Crystal, Space group, Case, Theory, Remark, Result
BrGaPo, P2_1/c, "neodymium incorporated on the gallium sublattice, Δμ at the growth limit of lowest defect ΔHf", r²SCAN+rVV10 with HSE06 band edges, -, charge-state +2 formation energy (EF at the VB maximum) 2.18 eV; charge-state +1 formation energy (EF at the VB maximum) 1.82 eV; charge-state 0 formation energy (EF at the VB maximum) 2.04 eV
Co2O8P2Sr, P-1, "(1-11) facet, outermost layer O, subsurface Co", r²SCAN+U, -, calculated E_gap at the surface 2.99 eV
aluminum nitride, -, complex of zirconium incorporated on the aluminum sublattice and carbon incorporated on the nitrogen sublattice, HSE06, C_N–Zr_Al(+4) may not be converged; C_N(+5) may not be converged, pairing energy (isolated defects minus complex) for Fermi level at the valence band maximum -1.12 eV
Ga2NiY, Cmcm, dilute Pd solute, r2SCAN, it replaces Ni; with a chemical potential of -0.46 eV for the replaced atom, solution energy relative to the elemental solute -0.94 eV
AlNY3, Pm-3m, "neutral vacant aluminum site, Al-rich", r2SCAN, -, energy of formation 4.01 eV
B2 ScAl, Pm-3m, "(100) surface, ending in Al over Sc and, on the other side, ending in Sc over Al", r2SCAN, -, average surface energy 1.61 J m⁻²; mean tensile surface stress averaged over in-plane directions 1.4 N/m
C9H7NO4Zn, C2/c, "sulfur incorporated on the oxygen sublattice, at (0.21, 0.01, 0.3), Wyckoff 8f", r²SCAN+rVV10 with HSE06 band edges, -, zero-phonon line for electron capture in charge state +1 3.78 eV; Franck–Condon relaxation energy on electron trapping by the +1 charge state 1.09 eV; avg. phonon energy (e⁻ capture at q = +1) 64 meV; classical electron capture barrier for charge state +1 1.67 eV; luminescence band maximum for radiative capture of an electron by the defect with charge +1 2.69 eV; emission FWHM at 300 K for electron capture in charge state +1 0.67 eV
La4OSn2, I4/mmm, "(101) facet, outermost layer LaO, subsurface La", r2SCAN, -, work function Φ 2.13 eV